Calculated properties

crystal, space group, case, theory, lowest optical phonon at the zone centre (negative if imaginary) [cm⁻¹], mean electronic relative permittivity, long-wavelength refractive index (mean over directions)
Sr2ScNbO6, No. 12, +2.4% shear deformation between [001] and [010], r²SCAN, 42.36, 4.515, 2.125